Simulation summary

Calculations on W₈TaZr₃ (P3m1) with PET-OMat-S (machine-learned potential) yield a formation energy of -0.07 eV/atom.

Calculations on bromine at the oxygen position (Br(O)) (next to 2 Sc and 1 Ta) in wolframite-type TaScO₄ (P2/c) (1 of 16 replaced) with HSE yield an a-axis lattice constant of 4.861 Å, a b-axis lattice constant of 5.762 Å, a lattice constant c of 5.268 Å, an avg. dopant–NN distance (3 neighbors) of 2.527 Å and a volumetric strain based on volume per atom of 5.698 %.

With r²SCAN, we obtain for Rh₂FeGe (I4/mmm) a cell volume per atom of 13.5 Å³/atom.

With r²SCAN, we obtain for SnGe₅ (P6₃mc) an a-axis lattice constant of 4.111 Å and a lattice constant c of 20.38 Å.

With mBEEF, we obtain for MoNbN (P4/nmm) a mean density of states in a window of roughly ±0.4 eV centred on E_F of 0.308 states/eV per atom.

Calculations on FeNb (Pm3̄m) with PBEsol+DMFT yield a largest lasting magnetic moment of any d shell in the paramagnetic regime of 1.035 Bohr magnetons, a largest instantaneous d-shell moment m_inst of 1.964 Bohr magnetons and a quasiparticle mass renormalisation of 2.605.

With GGA-PBEsol, we obtain for silver at the cobalt position (Ag(Co)) in C15 Co₂Ti (Fd3̄m) (1 of 16 replaced) a mean density of states in a window of roughly ±0.4 eV centred on E_F of 1.406 states/eV per atom.

Calculations on Ge substituting for In (site 2 of 2) in InBP2 (R3m) (1 in 8) with GGA-PBEsol yield a mean density of states in a window of roughly ±0.4 eV centred on E_F of 0.209 states/eV per atom.